crystal  symmetry  case  theory  result
MnCl2 (10-14) surface  -  top Mn atom (originally bonded to 5 Cl) carrying 1 N2H4, 1.58 nm² cell  r2SCAN+rVV10  Mn Bader charge 1.42 e; Q_Bader(ligands, total) 0.09 e; Mn atom outward displacement 0.24 Å; d_min(Mn–surface) 2.47 Å; no. of Mn-surface bonds left 5
cubic ordered In0.25Al0.75P  P-43m  manganese replacing indium (Mn_In), an ordered alloy  r2SCAN meta-GGA  manganese Bader net charge at a total defect charge of +1 0.99 e; manganese Bader net charge at a total defect charge of 0 1.02 e; manganese Bader net charge at a total defect charge of -1 1.01 e